DFT results

| compound | symmetry | theory | strongest infrared line [cm-1] | strongest infrared line's intensity [km/mol] | total infrared intensity [km/mol] | highest polar longitudinal frequency [cm-1] |
|---|---|---|---|---|---|---|
| V6O5F19 | Cm | r2SCAN+U+rVV10 and HSE06 | 728 | 4061 | 17280 | 1086 |
| Ba2Cu2Cd2S5 | C2/m | DFT (r2SCAN) | 188 | 799 | 3080 | 306 |
| Cu3NbTe2S2 | Cmm2 | DFT (r2SCAN) | 418 | 180 | 374 | 426 |
| orthorhombic lanthanum tantalate | - | DFT (r2SCAN) | 155 | 1823 | 8635 | 851 |
| Br7Mn2Rb3 | I4/mmm | r2SCAN+U+rVV10 and HSE06 | 176 | 566 | 1386 | 214 |
| H2O5V2 | C2/m | r2SCAN+U+rVV10 and HSE06 | 2922 | 10419 | 23385 | 3189 |
| BiMgMnO6 | P-1 | r2SCAN+U and HSE06 | 518 | 1255 | 8994 | 673 |
| CaGeO6Se | P312 | DFT (r2SCAN) | 526 | 2765 | 5805 | 769 |
| Sb2Se3 (antimony triselenide) | P21/c | r2SCAN+rVV10 and r2SCAN | 147 | 394 | 1224 | 233 |
| CaCu3Fe2O12Sb2 | Pn-3 | r2SCAN+U and HSE06 | 490 | 5085 | 16556 | 728 |
| MnS2Zn | P3m1 | r2SCAN and HSE06 | 262 | 393 | 1053 | 348 |
| SrHfO3 (strontium hafnate) | P4/mbm | DFT (r2SCAN) | 541 | 1311 | 5618 | 733 |
| AgInGeS4 | I-4 | r2SCAN+rVV10 and r2SCAN | 308 | 672 | 1881 | 411 |
| InIrMgZr | F-43m | DFT (r2SCAN) | 128 | 1065 | 1430 | 300 |
| MnAlSi | Pnma | DFT (r2SCAN) | 321 | 1207 | 4805 | 520 |
| NdPO4 (neodymium orthophosphate) | P6222 | DFT (r2SCAN) | 1003 | 1805 | 4528 | 1156 |
| Ag2BaS3SeSi | P1 | DFT (r2SCAN) | 497 | 587 | 2375 | 534 |
| CuPt-ordered AsGa2P | - | DFT (r2SCAN) | 342 | 493 | 1037 | 378 |
| Ba2HfOS3 | Immm | DFT (r2SCAN) | 356 | 1702 | 5868 | 524 |
| CsFe2Se3 | Cmcm | r2SCAN+rVV10 and HSE06 | 249 | 330 | 561 | 313 |
| Cd3MgTe4 | I-42m | r2SCAN+rVV10 and r2SCAN | 247 | 381 | 1226 | 264 |
| RbSnIO6 | P6322 | DFT (r2SCAN) | 540 | 2431 | 4345 | 709 |
| BaAg2TiSe3S | P1 | r2SCAN+rVV10 and r2SCAN | 415 | 797 | 2125 | 444 |
| Cl4GdLi | I41/a | r2SCAN and HSE06 | 335 | 585 | 1480 | 394 |